At the ωB97M-V//ωB97X-D3(BJ) level, gaseous GaH (name: gallium monohydride) shows a Ga 4p AO contribution to the ionized MO (vertical ionization) of 37 %, a H 1s AO contribution to the ionized MO (vertical ionization) of 33 %, a Ga 4s AO contribution to the ionized MO (vertical ionization) of 25 %, a hole-orbital weight outside the occupied free-atom shells (vertical ionization) of 5 % and a r.m.s. radius of the orbital that loses an electron on vertical ionisation of 1.7 angstrom.
According to ωB97M-V//ωB97X-D3(BJ), gaseous GaMe2 (name: dimethylgallium) has a Ga 4p AO contribution to the ionized MO (vertical ionization) of 39 %, a Ga 4s AO contribution to the ionized MO (vertical ionization) of 24 %, a C 2p AO contribution to the ionized MO (vertical ionization) of 19 %, a H 1s AO contribution to the ionized MO (vertical ionization) of 6 %, a hole-orbital weight outside the occupied free-atom shells (vertical ionization) of 8 % and a r.m.s. radius of the orbital that loses an electron on vertical ionisation of 1.9 angstrom.
At the ωB97M-V//ωB97X-D3(BJ) level, gaseous GaMe(NH2) (name: amido(methyl)gallium) shows a Ga 4p AO contribution to the ionized MO (vertical ionization) of 35 %, a Ga 4s AO contribution to the ionized MO (vertical ionization) of 30 %, a C 2p AO contribution to the ionized MO (vertical ionization) of 14 %, a H 1s AO contribution to the ionized MO (vertical ionization) of 5 %, a hole-orbital weight outside the occupied free-atom shells (vertical ionization) of 7 % and a r.m.s. radius of the orbital that loses an electron on vertical ionisation of 1.8 angstrom.
According to ωB97M-V//ωB97X-D3(BJ), gaseous GaHEt (name: ethylhydridogallium) has a Ga 4p AO contribution to the ionized MO (vertical ionization) of 46 %, a Ga 4s AO contribution to the ionized MO (vertical ionization) of 21 %, a C 2p AO contribution to the ionized MO (vertical ionization) of 12 %, a H 1s AO contribution to the ionized MO (vertical ionization) of 11 %, a hole-orbital weight outside the occupied free-atom shells (vertical ionization) of 7 % and a r.m.s. radius of the orbital that loses an electron on vertical ionisation of 1.8 angstrom.
According to ωB97M-V//ωB97X-D3(BJ), gaseous GaH(OH) (name: hydrido(hydroxo)gallium) has a Ga 4p AO contribution to the ionized MO (vertical ionization) of 34 %, a Ga 4s AO contribution to the ionized MO (vertical ionization) of 30 %, a H 1s AO contribution to the ionized MO (vertical ionization) of 16 %, an O 2p AO contribution to the ionized MO (vertical ionization) of 13 %, a hole-orbital weight outside the occupied free-atom shells (vertical ionization) of 7 % and a r.m.s. radius of the orbital that loses an electron on vertical ionisation of 1.7 angstrom.
At the ωB97M-V//ωB97X-D3(BJ) level, gaseous GaMe(CF3) (name: methyl(trifluoromethyl)gallium) shows a Ga 4p AO contribution to the ionized MO (vertical ionization) of 38 %, a Ga 4s AO contribution to the ionized MO (vertical ionization) of 26 %, a C 2p AO contribution to the ionized MO (vertical ionization) of 16 %, a C 2s AO contribution to the ionized MO (vertical ionization) of 5 %, a F 2p AO contribution to the ionized MO (vertical ionization) of 4 % and a hole-orbital weight outside the occupied free-atom shells (vertical ionization) of 8 %.
According to ωB97M-V//ωB97X-D3(BJ), gaseous Ga(SiH3) (name: (silyl)gallium) has a Ga 4p AO contribution to the ionized MO (vertical ionization) of 32 %, a Si 3p AO contribution to the ionized MO (vertical ionization) of 31 %, a Ga 4s AO contribution to the ionized MO (vertical ionization) of 18 %, a H 1s AO contribution to the ionized MO (vertical ionization) of 8 %, a hole-orbital weight outside the occupied free-atom shells (vertical ionization) of 7 % and a r.m.s. radius of the orbital that loses an electron on vertical ionisation of 2.1 angstrom.